At the hybrid DFT (HSE06) level, La2BaS4 (space group Fd-3m, #227) shows a calculated bandgap of 3.4 eV.
At the DFT (PBEsol) level, SrMgAl2 (space group R3m) shows a (ρλ)_ab of 13.83 10⁻¹⁶ Ω m², a ρ0λ along c of 14.84 10⁻¹⁶ Ω m², a Hill-averaged Poisson ratio of 0.253, a polycrystalline longitudinal sound velocity of 4.908 km s⁻¹, a polycrystalline transverse sound velocity of 2.822 km s⁻¹ and an elastic Debye temperature θD of 312.7 K.